Compound  Symmetry  System  Functional  Energy of substitution [eV]
Cu3SbTe4  I-42m, #121  Zn substituting for Cu (Zn_Cu) (site 2 of 2), sublattice concentration 1/12  PBEsol  -0.41